First-principles data

1. Y diffusion along the Σ11 (113)[1-10] symmetric tilt grain boundary in fcc Rh: r2SCAN meta-GGA (remark: this method missed its lab check) E(substitutional Y) − E(most stable Y state there) 0.12 eV, energy of the Y–vacancy pair on the Rh lattice sites above the Y ground-state configuration there 0.00 eV